First-principles data

| Formula | System | Functional | Remark | Lowest single-hop barrier (charge 0, the vacancy moves) [eV] |
|---|---|---|---|---|
| amorphous InGaZnO₄ with an O vacancy, quenched at a rate of 3 K/ps | mean over sites | DD-PBE0 | a learned potential made the glass; not checked against measurements; in r2SCAN it would probably ionise first at most sites; a larger cell would probably lower r2SCAN's barrier at most sites | 1.81 |